Simulation summary

r2SCAN run on berthierite (FeSb2S4) (Pnma) finished: electron occupation of the 3d subshell per iron atom = 6.3, centre of gravity of the occupied Fe 3d states with respect to the top of the valence band = -3.07 eV, electron occupation of the 5s subshell per antimony atom = 1.8, centre of gravity of the occupied Sb 5s states with respect to the top of the valence band = -8.87 eV, electron occupation of the 5p subshell per antimony atom = 2.4, electron occupation of the 3p subshell per sulfur atom = 4.7
r2SCAN run on Ag2Hf(BO3)2 (C2/m, #12) finished: electron occupation of the 2p subshell per oxygen atom = 5.0, centre of gravity of the occupied O 2p states with respect to the top of the valence band = -3.51 eV